According to LDA on r2SCAN+rVV10 geometries, a shorted capacitor of wurtzite Al0.67Sc0.33N (0001) between Al(111) electrodes (8 cation planes thick, ordered alloy with zigzag chains of the rarer cation, fcc Al strained to fit the film, abrupt single-domain model, with 1/3 N removed and 1/3 O added for each outermost cation at its top interface, polarized toward the top interface) (remark: not checked against measurements; an electrode reconstructed; an electrode reconstructed in the reference capacitor; includes any change in the interface's reconstruction) has an energy change from the stoichiometric interface (relative to N2 and O2 at 0 K, uncorrected) of -2.55 eV per N replaced.